Calculated properties

Cs3Ca2MgBi3 in Cmme was studied in DFT-HSE06, where its computed band gap equals 1.4 eV.
LuY2SbO6 in R3 was studied in DFT-HSE06, where its computed band gap equals 4.2 eV.
Within r2SCANh, RaTiO3 in Amm2 is found to have a computed band gap of 3.9 eV.
RbCu3O2 in P-3m1 was studied in DFT-PBE, where its computed band gap equals 1.3 eV.